r²SCAN+rVV10 gives an orthorhombic NbSn2(0 1 0) slab (No. 70) (9.9 Å film) a density of states N(E) averaged over approximately EF ± 0.2 eV of 0.628 states/eV per atom.

LDA predicts that the (100) surface of CaMnSi (P4/nmm) (5.8 Å film) has a density of states N(E) averaged over approximately EF ± 0.2 eV of 0.904 states/eV per atom, a spin polarization around the Fermi energy of 8.46 % and a maximum local spin moment of 1.887 μ_B.

PBEsol gives a NiAs-type CrTe(10-10) slab (3.5 Å film) a density of states N(E) averaged over approximately EF ± 0.2 eV of 0.343 states/eV per atom, a spin polarization around the Fermi energy of 77.04 % and a maximum local spin moment of 3.651 μ_B.

PBE predicts that a tetragonal Hf5C2N3(1 1 0) slab (No. 139) (9.1 Å film) has a density of states N(E) averaged over approximately EF ± 0.2 eV of 0.194 states/eV per atom.

r2SCAN predicts that a film, in (001) orientation, of Ti3O5 (about 10 Å thick, with W for the outermost Ti) has a density of states N(E) averaged over approximately EF ± 0.2 eV of 0.470 states/eV per atom.

PBEsol predicts that a cubic CoCuAl(1 1 0) slab (No. 216) (7.7 Å film) has a density of states N(E) averaged over approximately EF ± 0.2 eV of 0.805 states/eV per atom, a spin polarization around the Fermi energy of -64.85 % and a maximum local spin moment of 1.667 μ_B.

PBE gives a rock-salt LuSe(1 1 0) slab (No. 225) (15.9 Å film) a density of states N(E) averaged over approximately EF ± 0.2 eV of 0.608 states/eV per atom.

WC predicts that B1 ZrN has a density of states N(E) averaged over approximately EF ± 0.2 eV of 0.338 states/eV per atom and an average Fermi velocity of 10.10 10⁵ m/s.

PBE gives hexagonal ordered Ta0.5Nb0.5N (No. 187) (remark: doubtful) a density of states N(E) averaged over approximately EF ± 0.2 eV of 0.071 states/eV per atom.

PBE predicts that a tetragonal RuRhAl2(1 1 0) slab (No. 123) (6.3 Å film) has a density of states N(E) averaged over approximately EF ± 0.2 eV of 0.776 states/eV per atom.

rVV10 predicts that MnP-type ZrTe has a density of states N(E) averaged over approximately EF ± 0.2 eV of 0.426 states/eV per atom.

vdW-DF-C09 gives InGaNSb (R3m) a density of states N(E) averaged over approximately EF ± 0.2 eV of 0.200 states/eV per atom.